Calculated properties

K2Co3S4 (space group No. 69) by DFT-r2SCAN → me* 1.20 m_0
Al2SnSe4 (space group No. 87) by r²SCAN+rVV10 → n(Al 3p) per atom summed over filled states 1.7, n(Sn 5s) per atom summed over filled states 2.0, mean energy of the filled tin 5s states measured from the valence band edge -5.76 eV, n(Sn 5p) per atom summed over filled states 1.4, n(Se 4p) per atom summed over filled states 4.6, mean energy of the filled selenium 4p states measured from the valence band edge -2.32 eV
DyCo6Ge6 (space group P6/mmm) by DFT-r2SCAN → Vzz at the Co nucleus -1.95 ×10²¹ V/m², quadrupole asymmetry parameter for cobalt 0.28, magnitude of e²qQ/h at the Co site 19.8 MHz, highest zero-field quadrupole resonance frequency of the Co nuclei 4.21 MHz
RhPSe (space group No. 198) by r²SCAN shifted to the HSE06 gap → α_dir(589 nm) 0.00 per μm, ideal PCE at 0.5 μm absorber thickness (direct transitions only) 17.2 %
Y6Ni2Ir (space group No. 71) by DFT-r2SCAN → n(Y 4d) per atom summed over filled states 2.1, Y 4d-band center vs. EF (occupied states) -1.62 eV, n(Ni 3d) per atom summed over filled states 8.9, Ni 3d-band center vs. EF (occupied states) -1.96 eV, n(Ir 5d) per atom summed over filled states 8.1, Ir 5d-band center vs. EF (occupied states) -2.46 eV
Ni7Rh2Pd (space group No. 2) by DFT-r2SCAN → Ni 3d contribution to N(EF) in states per eV per Ni atom 1.04, Rh 4d contribution to N(EF) in states per eV per Rh atom 0.79, Pd 4d contribution to N(EF) in states per eV per Pd atom 0.44
C10H10ClCrNO3 (space group No. 2) by r²SCAN+rVV10 → N–H nearest-neighbor distance 1.04 Å, H–C nearest-neighbor distance 1.08 Å, N–C nearest-neighbor distance 1.33 Å, shortest C–C distance 1.37 Å, Cr–O nearest-neighbor distance 1.59 Å, Cr–Cl nearest-neighbor distance 2.17 Å
LaCoAl (space group No. 12) by DFT-r2SCAN (remark: metallic, and in good metals electrons carry most of the heat) → electronic thermal conductivity LσT at 300 K (Wiedemann–Franz) 10 W/m·K, ratio of bulk modulus to shear modulus 1.82, longitudinal wave velocity 4.07 km/s, speed of sound (transverse waves) 2.29 km/s, mean acoustic wave velocity 2.55 km/s, Debye temp. 279 K, κph,min 0.65 W/m·K
Na2TaPN4 (space group No. 82) by DFT-r2SCAN → Vzz at the Ta nucleus -3.32 ×10²¹ V/m², quadrupole asymmetry parameter for tantalum 0.00, magnitude of e²qQ/h at the Ta site 254 MHz, highest zero-field quadrupole resonance frequency of the Ta nuclei 54.5 MHz, Vzz at the P nucleus 0.00 ×10²¹ V/m², Vzz at the N nucleus 3.00 ×10²¹ V/m²
Ba3NiZn3 (space group No. 12) by DFT-r2SCAN → Bader volume averaged over Ba sites 32.4 Å³, Bader volume averaged over Ni sites 22.1 Å³, Bader volume averaged over Zn sites 30.2 Å³
Sc6C2O (space group C2/m) by DFT-r2SCAN → reflectance at 450 nm 30 %, reflectance at 550 nm 32 %, reflectance at 633 nm 43 %, reflectance at 650 nm 45 %
baddeleyite-type tantalum oxynitride by GW (G0W0 from r²SCAN) → calculated electronic band gap 3.0 eV [expt.: band gap 2.5 eV]